1. hexagonal gallium mononitride, Sc_Ga-V_N complex, net charge -1, S = 1 spin state, roughly Cs-symmetric: r²SCAN on HSE06 geometries (remark: the ground state is unsure) integrated spin density summed over all Ga sites 0.92 electrons, integrated spin density summed over all N sites 0.62 electrons, integrated spin density summed over all Sc sites 0.46 electrons